Crystal  Symmetry  Method  Remark  Result  expt.
CuGaO(PO<sub>4</sub>)  C2/m  HSE06  -  calculated band gap 4.08 eV  -
CsBiP<sub>2</sub>O<sub>7</sub>  Cm  DD-r²SCANH with spin-orbit coupling  -  excess of the least direct gap over the band gap by DD-r2SCANH 0.41 eV  -
Li4CoO3(O2)  C2/m  r²SCAN+U  -  density 3.51 g/cm³; energy above competing phases 39 meV/atom  -
MnC6S  Amm2  r²SCAN+rVV10  -  formation energy -0.15 eV per atom  -
chalcopyrite AgAlSe2  I-42d  an optimally tuned hybrid (PBE-based, with a spin-orbit correction)  -  calculated excess of the least direct gap over the band gap, by the optimally tuned hybrid 0.00 eV  -
TlMnO2  C2/m  r²SCAN+U+rVV10  -  volume 13.6 Å³ per atom  -
Y<sub>2</sub>MnS<sub>4</sub>  Cmc2<sub>1</sub>  r²SCAN+rVV10  -  volume 21.3 Å³ per atom  -
orthorhombic BeSiN<sub>2</sub>  -  evGW0  -  calculated band gap 7.29 eV  -
MgFeO<sub>2</sub>  P-1  r²SCAN+U  -  largest atomic moment 3.47 μB; magnetisation 0.60 T; lead of parallel spins over the best other order -24 meV per magnetic atom  -
AgMnTiI6  P312  r²SCAN+U+rVV10  the magnetic order is undecided  largest atomic moment 4.62 μB; magnetisation 0.23 T; lead of parallel spins over the best other order 0.0 meV per magnetic atom  -
KPbCl5  R32  HSE06  -  calculated least direct gap 2.77 eV  -
K<sub>2</sub>Al<sub>2</sub>As<sub>2</sub>O<sub>7</sub>  R-3m  HSE06  -  calculated least direct gap 5.84 eV  -
Bi<sub>2</sub>PtO<sub>2</sub>Br<sub>4</sub>  Pnnm  r²SCAN+rVV10  -  net magnetic moment 0.00 μB per atom  -
NaEuPO<sub>4</sub>  P1  r²SCAN  -  volume 12.8 Å³ per atom  -
AgPSe<sub>3</sub>  C2/m  r²SCAN+rVV10  -  net magnetic moment 0.00 μB per atom  -
Li<sub>2</sub>CO<sub>3</sub>  Cm  r²SCAN+rVV10  -  density 2.16 g/cm³; cohesive energy 5.29 eV/atom  Li2CO3 (C2/c): density = 2.11 g/cm³ (273 K)
Rb<sub>2</sub>NaBiCl<sub>6</sub>  Fm-3m  r²SCAN+rVV10  -  density 3.35 g/cm³; energy above competing phases 34 meV/atom; cohesive energy 3.19 eV/atom  -
CaEu(CO<sub>3</sub>)<sub>2</sub>  P2<sub>1</sub>/m  r²SCAN  the magnetic order is undecided  largest atomic moment 6.82 μB; magnetisation 0.65 T; lead of parallel spins over the best other order 0.0 meV per magnetic atom  -
Li<sub>2</sub>MnN<sub>2</sub>  I-4  r²SCAN+rVV10  -  largest atomic moment 2.80 μB; magnetisation 0.22 T; lead of parallel spins over the best other order -177 meV per magnetic atom  -
marcasite LiO2  Pnnm  HSE06  -  calculated least direct gap 2.39 eV  -
K<sub>2</sub>V<sub>3</sub>O<sub>8</sub> fresnoite  -  r²SCAN+rVV10  -  volume 15.4 Å³ per atom  -
KFePO4  P-1  r²SCAN+U  -  formation energy -2.31 eV per atom  -
ordered In<sub>0.5</sub>Ga<sub>0.5</sub>Br  Pmma  HSE06  -  calculated least direct gap 1.51 eV  -
Ni<sub>3</sub>V<sub>2</sub>O<sub>8</sub>  R-3m  r²SCAN+U  -  net magnetic moment 0.15 μB per atom  -